Computed values

1. Ru(0001) surface reaction between an adsorbed hfac ligand and HCOOH* that produces H(hfac)* and HCOO*, Hhfac: hexafluoroacetylacetone (enol), hfac: hexafluoroacetylacetonate: rev-vdW-DF2 (remark: not checked against measurements) reaction energy at infinite separation of the adsorbed species -0.60 eV
2. breakdown of MoO(OH)Br2 already adsorbed on molybdenum (321) into MoOBr2* and OH*: rev-vdW-DF2 (remark: this method puts whole depositions too far uphill; a pose with a barely broken bond is lower) reaction energy at infinite separation of the adsorbed species -0.51 eV